Calculated properties

| formula | system | theory | remark | log10 of the equilibrium fractional coverage by the intact molecule, ignoring reactions (400 °C) |
|---|---|---|---|---|
| a-SiO2 with an OH site density of 4.1 sites/nm² | MoO2Cl2 adsorbed on a full inhibitor layer of ethanol (bound by EtOH + OH* → C2H5O* + H2O; 3.4 per nm²), less one molecule per cell,, 1.45 nm² cell, gas at 10 Pa | transition-state theory on r²SCAN+rVV10 | not checked against measurements; one patch of a glass that a learned potential made; the slab has a lower form; with estimated vibrations | -7.9 |